DFT results

Within r2SCAN meta-GGA, Cs₂KScF₆ [Fm-3m] is found to have a density of 3.99 g/cm³, an energy above competing phases of -42 meV/atom and a cohesive energy of 4.75 eV/atom. Within r2SCAN meta-GGA, LiMg₂Ge [Fm-3m] is found to have a density of 2.86 g/cm³, an energy above competing phases of 196 meV/atom, a cohesive energy of 2.35 eV/atom and a states at Fermi level of 0.49 per eV per atom. Hg₂Zn₂(SO₄)₃ [R-3c] was studied in r²SCAN+rVV10, where its density equals 5.27 g/cm³, its energy above competing phases equals 80 meV/atom and its cohesive energy equals 3.88 eV/atom. Within HSE06 hybrid DFT, BiInTe₂ [R-3m] is found to have a density of 7.12 g/cm³ and an energy above competing phases of 63 meV/atom. Within DFT (PBEsol), MgIr₂Al [Fm-3m] is found to have a density of 13.09 g/cm³ and a states at Fermi level of 0.27 per eV per atom. LiHgI [Cmcm] was studied in r²SCAN+rVV10, where its density equals 6.72 g/cm³, its energy above competing phases equals 56 meV/atom, its cohesive energy equals 2.13 eV/atom and its states at Fermi level equals 0.08 per eV per atom. Within r2SCAN meta-GGA, RbZn₄N₃ [R-3m] is found to have a density of 5.93 g/cm³, a cohesive energy of 2.64 eV/atom and a states at Fermi level of 0.002 per eV per atom. Within r2SCAN meta-GGA, SrAu₂Al₂ [I4/mmm] is found to have a density of 8.29 g/cm³, an energy above competing phases of -16 meV/atom, a cohesive energy of 3.85 eV/atom and a states at Fermi level of 0.47 per eV per atom. BaPtP₂ [Cmcm] was studied in r²SCAN+rVV10, where its density equals 6.93 g/cm³, its energy above competing phases equals 46 meV/atom, its cohesive energy equals 4.90 eV/atom and its states at Fermi level equals 0.11 per eV per atom. Within r2SCAN meta-GGA, PrPd₂Sn [Fm-3m] is found to have a density of 9.44 g/cm³ and a states at Fermi level of 0.668 per eV per atom. Ca₃SnH [Pm-3m] was studied in r2SCAN meta-GGA, where its density equals 3.31 g/cm³, its energy above competing phases equals 122 meV/atom, its cohesive energy equals 2.93 eV/atom and its states at Fermi level equals 0.41 per eV per atom. YSc₂Se₃Cl₃ [Pmmn] was studied in r²SCAN+rVV10, where its density equals 3.71 g/cm³, its energy above competing phases equals 36 meV/atom and its cohesive energy equals 5.02 eV/atom. Within r2SCAN meta-GGA, Ca₅MgTi₆O₁₈ [P3] is found to have a density of 3.95 g/cm³ and a cohesive energy of 6.43 eV/atom. LiB6C [Amm2] was studied in r2SCAN meta-GGA, where its density equals 2.34 g/cm³ and its cohesive energy equals 6.07 eV/atom. AlPaTiO₆ [P312] was studied in r2SCAN meta-GGA, where its density equals 6.54 g/cm³, its energy above competing phases equals 14 meV/atom and its cohesive energy equals 7.03 eV/atom. Within DFT-LDA, YBi₂O₄Cl [P4/mmm] is found to have a density of 7.97 g/cm³.